Simulation summary

LDA (VWN) gives cubic LiNbIrTl in F-43m, No. 216 (on the lattice of LiNbIrAl) a hole mass (harmonic mean over directions) of 0.226 m_e. r2SCAN meta-GGA gives monoclinic Al2Se3S2 in Cm, No. 8 (+2% uniaxial strain along [010]) a hole mass (harmonic mean over directions) of 3.345 m_e, an energy relative to the unstrained cell of 2.781 meV/atom and a uniaxial stress, positive in tension of 1.919 GPa.